[B3LYP-D4/C-PCM with no outer waters] aqueous [HfCl(H2O)7]³⁺, dodecahedral, singlet: bond length d(Hf-Cl) = 2.479 Å, shortest Hf–O_w bond distance = 2.208 Å, longest Hf–OH2 bond length = 2.282 Å